First-principles data

β-Al1.25Ga0.75O3/β-Ga2O3 on β-Al0.75Ga1.25O3(001)
functional: a dielectric-dependent hybrid + spin-orbit coupling
conduction band offset ΔE_c (positive if lower in the first layer): -1.166 eV
calculated band gap of the first layer: 6.570 eV
calculated band gap of the second layer: 5.210 eV

PdHg (101)/LiH (100)
functional: r2SCAN+rVV10 with HSE06 band edges
remark: this method failed a lab check: a barrier's change between two metals on one substrate
n-type Schottky barrier: 1.91 eV
p-type Schottky barrier: 2.06 eV

PdTe2 (0001) grown on ZrTe5 (010)
functional: r2SCAN+rVV10
interfacial work of separation: 0.24 J m-2
smallest cross-interface atomic separation: 3.69 angstrom
contact potential difference V_CPD: 0.37 eV

Fm-3m CaSe(100) on Fm-3m LiI(100)
functional: r2SCAN+rVV10 with HSE06 band edges
valence band offset ΔE_v (positive if lower in the substrate): 0.22 eV
conduction band offset ΔE_c (positive if lower in the substrate): -1.90 eV